Simulation summary

H2O2 adsorbed on the clean Cu(111) surface, associative (non-dissociative) adsorption at 1.14 nm⁻² | r²SCAN+rVV10 (remark: at best metastable, as a reacted form is lower in r2SCAN+rVV10) | deformation energy of the surface 0.03 eV | deformation energy of the adsorbate 0.01 eV | interaction energy of the deformed adsorbate and surface -0.56 eV | nonlocal dispersion term of the adsorption energy -0.17 eV | zero-point energy change on adsorption 0.02 eV | highest harmonic wavenumber of the adsorbate 3657 cm-1
SiHCl3 adsorbed on Ru(0001) precovered with 1 ML H in fcc hollows, associative (non-dissociative) adsorption at 0.99 nm⁻² | r²SCAN+rVV10 | deformation energy of the surface 0.00 eV | deformation energy of the adsorbate 0.00 eV | interaction energy of the deformed adsorbate and surface -0.42 eV | nonlocal dispersion term of the adsorption energy -0.34 eV | zero-point energy change on adsorption 0.01 eV | highest harmonic wavenumber of the adsorbate 2298 cm-1
Br2 adsorbed on Si(111), with one H on each top Si atom, coverage 0.87 per nm², intact | r²SCAN+rVV10 (remark: at best metastable, as a reacted form is lower in r2SCAN+rVV10) | deformation energy of the surface 0.05 eV | deformation energy of the adsorbate 0.03 eV | interaction energy of the deformed adsorbate and surface -0.40 eV | nonlocal dispersion term of the adsorption energy -0.18 eV | zero-point energy change on adsorption 0.01 eV | highest harmonic wavenumber of the adsorbate 256 cm-1
Mo(NMe2)4 adsorbed on dried amorphous SiO2, with strained, exposed Si and 1.4 free OH per nm², coverage 0.69 per nm², intact | r²SCAN+rVV10 (remark: the program warned about an electronic state; not fully relaxed; one small patch, and a learned potential made the glass; the surface is metastable, as it has a lower form; at best metastable, as a reacted form is lower in r2SCAN+rVV10) | deformation energy of the surface 3.78 eV | deformation energy of the adsorbate 2.12 eV | interaction energy of the deformed adsorbate and surface -8.23 eV | nonlocal dispersion term of the adsorption energy -0.86 eV
atomic Br adsorbed on Ir(111), with a quarter layer of O in fcc hollows (2×2), adsorbate surface density 0.98 × 10¹⁸ m⁻² | r²SCAN+rVV10 | deformation energy of the surface 0.06 eV | interaction energy of the deformed adsorbate and surface -2.86 eV | nonlocal dispersion term of the adsorption energy -0.25 eV | zero-point energy change on adsorption 0.02 eV | highest harmonic wavenumber of the adsorbate 229 cm-1
HNEt2 adsorbed on hydroxylated anatase TiO2(001), with 4.7 terminal OH per nm², associative (non-dissociative) adsorption at 0.78 nm⁻² | r²SCAN+rVV10 (remark: the real surface's reconstruction is left out; at best metastable, as a reacted form is lower in r2SCAN+rVV10) | deformation energy of the surface 0.58 eV | deformation energy of the adsorbate 0.16 eV | interaction energy of the deformed adsorbate and surface -1.91 eV | nonlocal dispersion term of the adsorption energy -0.45 eV
SiH2Cl2 adsorbed on OH-terminated amorphous Al2O3 (7.2 OH nm⁻²), associative (non-dissociative) adsorption at 0.90 nm⁻² | r²SCAN+rVV10 (remark: one small patch, and a learned potential made the glass; the surface is metastable, as it has a lower form; a bond of the surface opens) | deformation energy of the surface 0.53 eV | deformation energy of the adsorbate 1.29 eV | interaction energy of the deformed adsorbate and surface -2.94 eV | nonlocal dispersion term of the adsorption energy -0.34 eV | zero-point energy change on adsorption 0.05 eV | highest harmonic wavenumber of the adsorbate 2271 cm-1
W(NtBu)2(NMe2)2 adsorbed on TiN(111), with a full layer of O in the places of the next N, and H on one O in three, associative (non-dissociative) adsorption at 0.62 nm⁻² | r²SCAN+rVV10 (remark: an idealized termination; at best metastable, as a reacted form is lower in r2SCAN+rVV10) | deformation energy of the surface 0.11 eV | deformation energy of the adsorbate 0.28 eV | interaction energy of the deformed adsorbate and surface -1.73 eV | nonlocal dispersion term of the adsorption energy -0.89 eV
AlEt3 adsorbed on bare monoclinic HfO2(-111), coverage 0.76 per nm², intact | r²SCAN+rVV10 | deformation energy of the surface 0.55 eV | deformation energy of the adsorbate 0.96 eV | interaction energy of the deformed adsorbate and surface -4.22 eV | nonlocal dispersion term of the adsorption energy -0.70 eV
GaCl3 on hydroxylated monoclinic ZrO2(-111) with 4.5 bridging OH per nm², associative (non-dissociative) adsorption at 0.75 nm⁻² | r²SCAN+rVV10 (remark: a bond of the surface opens) | deformation energy of the surface 1.46 eV | deformation energy of the adsorbate 1.68 eV | interaction energy of the deformed adsorbate and surface -6.06 eV | nonlocal dispersion term of the adsorption energy -0.43 eV | zero-point energy change on adsorption 0.03 eV | highest harmonic wavenumber of the adsorbate 364 cm-1
CO/Ge(100)-(2×1) with OH and H on opposite ends of each dimer and every OH on the same side of the row, associative (non-dissociative) adsorption at 0.78 nm⁻² | r²SCAN+rVV10 (remark: at best metastable, as a reacted form is lower in r2SCAN+rVV10) | deformation energy of the surface 0.01 eV | deformation energy of the adsorbate 0.00 eV | interaction energy of the deformed adsorbate and surface -0.23 eV | nonlocal dispersion term of the adsorption energy -0.08 eV | zero-point energy change on adsorption 0.03 eV | highest harmonic wavenumber of the adsorbate 2209 cm-1
AlMe2(OiPr) adsorbed on β-Si3N4(0001) with 6.0 F and 6.0 NH per nm², associative (non-dissociative) adsorption at 0.67 nm⁻² | r²SCAN+rVV10 (remark: at best metastable, as a reacted form is lower in r2SCAN+rVV10) | deformation energy of the surface 0.11 eV | deformation energy of the adsorbate 0.28 eV | interaction energy of the deformed adsorbate and surface -1.36 eV | nonlocal dispersion term of the adsorption energy -0.43 eV
CF4 on θ-TaN(0001), clean Ta-terminated slab, associative (non-dissociative) adsorption at 1.12 nm⁻² | r²SCAN+rVV10 (remark: the surface is metastable, as it has a lower form) | deformation energy of the surface 0.00 eV | deformation energy of the adsorbate 0.00 eV | interaction energy of the deformed adsorbate and surface -0.20 eV | nonlocal dispersion term of the adsorption energy -0.16 eV | zero-point energy change on adsorption 0.01 eV | highest harmonic wavenumber of the adsorbate 1244 cm-1
Mo(NtBu)2(NMe2)2 adsorbed on bare Mo(110), coverage 0.65 per nm², intact | r²SCAN+rVV10 (remark: at best metastable, as a reacted form is lower in r2SCAN+rVV10) | deformation energy of the surface 1.19 eV | deformation energy of the adsorbate 6.62 eV | interaction energy of the deformed adsorbate and surface -13.09 eV | nonlocal dispersion term of the adsorption energy -1.77 eV
atomic Cl adsorbed on hydroxylated wurtzite ZnO(10-10), with 3.0 terminal OH, 3.0 bridging OH and 3.0 H2O per nm², adsorbate surface density 0.75 × 10¹⁸ m⁻² | r²SCAN+rVV10 | deformation energy of the surface 0.59 eV | interaction energy of the deformed adsorbate and surface -1.78 eV | nonlocal dispersion term of the adsorption energy -0.16 eV | zero-point energy change on adsorption 0.02 eV | highest harmonic wavenumber of the adsorbate 168 cm-1
H2O adsorbed on InP(100)-(2×2), ending in P dimers with one H each, coverage 0.72 per nm², intact | r²SCAN+rVV10 | deformation energy of the surface 0.02 eV | deformation energy of the adsorbate 0.01 eV | interaction energy of the deformed adsorbate and surface -0.46 eV | nonlocal dispersion term of the adsorption energy -0.10 eV | zero-point energy change on adsorption 0.04 eV | highest harmonic wavenumber of the adsorbate 3841 cm-1